tetragonal SrMg2PAs [I4mm] by HSE06 → calculated band gap 1.16 eV
monoclinic SbNO [Cc] by HSE06 → calculated band gap 2.69 eV
tetragonal ZrPd2Zn3 [P4mm], in the TiPd2Zn3 lattice by HSE06 → calculated band gap 0.00 eV
orthorhombic GaAl3Sb3As [Pmm2], ε_biax = +1.5% in the (100) plane by PBE0-1/3 → calculated band gap 2.26 eV